Computed values

Formula	Space group	Case	Theory	Remark	Result
amorphous phase of InGaZnO₄ (3 K/ps quench)	-	Ga atom (bonded to 4 O; 1.83 Å from the defect) at an O vacancy holding one H (charge +1; as H on metal; the missing O was bonded to 2 Ga and 1 Zn; nearest metals Ga at 1.8 Å, Ga at 2.0 Å, Zn at 2.7 Å, Zn at 2.9 Å and Zn at 3.2 Å)	HSE06 on r²SCAN geometries	such values missed their lab check; a learned potential made the glass	⁷¹Ga C_Q 27.6 MHz
gas-phase reaction As(OtBu)3 → As(OtBu)2 + OtBu	-	-	CCSD(T)//PBE0-D3(BJ)	not checked against measurements	BDE at 298 K 330.8 kJ/mol
bare Cu(111) surface	-	O atom (bonded to H and C) of intact adsorbed ethylene glycol, 1.14 nm⁻² coverage	PBEsol ΔSCF on r²SCAN+rVV10 geometries	not checked against measurements	core-level O 1s binding-energy shift (relative to O bonded to H and C in gaseous glycol, 1.43 Å from its heavy neighbour, after adding the adsorbate-free surface's work function) -1.82 eV
molybdenum cobalt boride (MoCo₂B₄)	Immm	r2SCAN-optimized geometry with lattice parameters a < b < c	HSE06 + Boltzmann transport with a constant relaxation time	the same calculation in r2SCAN missed its lab check on Hall coefficients for a constant mean free path; a component's sign depends on the scattering that is assumed	ordinary low-field Hall coefficient RH for B ∥ a at 295 K (negative for electrons) -0.175 ×10⁻¹⁰ m³/C; ordinary low-field Hall coefficient RH for B ∥ b at 295 K (negative for electrons) -1.80 ×10⁻¹⁰ m³/C; normal Hall coefficient at 295 K in a weak magnetic field parallel to c (negative for n-type conduction) 0.450 ×10⁻¹⁰ m³/C; orientationally averaged weak-field ordinary Hall coefficient at 295 K -0.507 ×10⁻¹⁰ m³/C
5-layer stack of BN in Ab Ba Ab Ba Ab stacking	-	stacking written from the bottom layer up, anion sites capitalized	rev-vdW-DF2 with spin-orbit coupling	not checked against measurements	VBM relative to the vacuum level above (at 0.93 of the way from Γ to K) -6.027 eV; layer 1 character of the valence-band maximum (bottom layer = 1) 14 %; layer 2 character of the valence-band maximum (bottom layer = 1) 24 %; layer 3 character of the valence-band maximum (bottom layer = 1) 26 %; layer 4 character of the valence-band maximum (bottom layer = 1) 24 %; layer 5 character of the valence-band maximum (bottom layer = 1) 14 %
dissociative attachment (e + RhF → Rh⁻ + F, gas phase)	-	-	CCSD(T)//ωB97X-D3(BJ)	not checked against measurements; an atom's spin-orbit lowering may be too small	reaction threshold energy from thermochemistry at 0 K 2.82 eV
amorphous SiO₂ surface bearing 4.1 OH groups per nm²	-	reaction [C4H12NSi]* + Ru(chd)(CO)3 → [C4H12NSi]Ru(chd)(CO)2* + CO (Ru(chd)(CO)3 = tricarbonyl(1,3-cyclohexadiene)ruthenium) at a full inhibitor layer of bis(dimethylamino)dimethylsilane (bound by SiMe2(NMe2)2 + H* → SiC4H12N* + C2H7N; 2.1 per nm²), less one molecule per cell,, surface cell area 1.45 nm²	r²SCAN+rVV10	not checked against measurements; an unconfirmed saddle; one patch of a glass that a learned potential made; the reference layer relaxed to a lower form; the slab has a lower form	transition-state energy relative to the separated reactants 1.32 eV; activation energy Ea referenced to the adsorbed state 2.03 eV
MnP-type NiSi with S substituted on Si sites at the (011) twin boundary	-	one solute per 0.66 nm² of boundary area	DFT (PBEsol)	not checked against measurements	solute-induced change in the work of separation per solute atom in the Rice-Wang model, lowest-energy site on either fracture surface (negative = embrittling) -1.73 eV
Ru₃(CO)₁₀(NO)₂ in the solid state	-	molecular crystal, SG P21/c, 4 f.u./primitive cell	r²SCAN-D4//rev-vdW-DF2	the same calculation in rev-vdW-DF2 missed its lab check on differences between like compounds; the crystal wasn't fully relaxed	static-lattice sublimation energy 107.9 kJ/mol; Δ_subH at 298 K (approximated by static Δ_subE − 2RT) 102.9 kJ/mol; D4 contribution to ΔE_sub (static) 72.7 kJ/mol
Nb	Im-3m	jump of one solute Si atom into a neighboring Nb vacancy, 2.86 Å jump with fractional vector 0.5, 0.5, 0.5	PBEsol + a wind-force scattering model	the same calculation in r2SCAN missed its lab check; its sign is often wrong in transition metals	wind effective valence times resistivity, K, with the current parallel to the atomic jump (negative sign for a wind force along the electron flow) 70 μΩ cm
gaseous NbCl5(CO)⁺	-	doublet, cation of: carbonylpentachloroniobium	ωB97X-D3(BJ)	-	maximum Hirshfeld spin population on a single Cl atom 0.50; Hirshfeld spin population of the CO ligand 0.00
Au	Fm3̄m	substitutional argon	RPBE + defect scattering theory	-	residual resistivity increase per at.% of defects, dilute limit 4.96 μΩ cm per at.%